Simulation summary

Calculations on a primary knock-on boron atom in BN (boron nitride) (hexagonal BN structure, atom with 3 N neighbours, 192 atoms at 0 K, lattice from r2SCAN+rVV10, recoil direction [-0.54 -0.46 1 0.4] (43° from a bond), passing 0.8 Å from the B atom 5.0 Å along the path) with r2SCAN molecular dynamics yield a greatest kinetic energy of any other atom (after a recoil of 32.6 eV) of 3.0 eV and a greatest kinetic energy of any other atom (after a recoil of 35.7 eV) of 3.6 eV.